{"compound": "InGaZnO4", "space_group": "P2/m", "system": "Hf on In's site next to Li on Zn's site, Ga and Zn ordered in rows, charge 0, on the In site with 6 O at 2.17 to 2.23 Å, atom: O with 1 Li at 1.99 Å, 1 Hf at 2.03 Å and 2 In at 2.13 to 2.15 Å, 2.0 Å from the defect", "method": "PBEsol ΔSCF on r2SCAN geometries", "remark": "such values missed their lab check", "O 1s BE shift referenced to the same crystallographic site in the pristine host [eV]": -0.26, "O 1s core-level binding energy shift relative to the average over O sites in the perfect crystal [eV]": -0.50}